Calculated properties

| Compound | System | Theory | Surface energy [J/m2] |
|---|---|---|---|
| pyrite-type CdSe2 | (511) facet | r2SCAN | 0.37 |